crystal & system & functional & remark & QCC C_Q for Zn-67 [MHz] \\
\hline
In-Zn-O in the amorphous phase (In:Zn at. ratio 1:2) & Zn atom (bonded to 5 O; 2.48 Å from the defect) at two interstitial H from a split H2 (charge 0; as one H on metal and a hydroxyl; the metals nearest to either H are Zn at 1.6 Å, Zn at 2.4 Å, Zn at 2.4 Å, Zn at 2.5 Å and In at 2.6 Å) & LAK on r2SCAN geometries & such values missed their lab check; a learned potential made the glass & 22.6 \\
Ga-Zn-O in the amorphous phase (Ga:Zn at. ratio 1:2) & Zn atom (bonded to 4 O; 3.80 Å from the defect) at an O vacancy (charge +2; the missing O was bonded to 1 Ga and 2 Zn; nearest metals Zn at 2.0 Å, Ga at 2.0 Å, Zn at 2.2 Å, Ga at 3.2 Å and Zn at 3.2 Å) & LAK on r2SCAN geometries & such values missed their lab check; a learned potential made the glass; includes a lasting rearrangement of the glass & 32.0 \\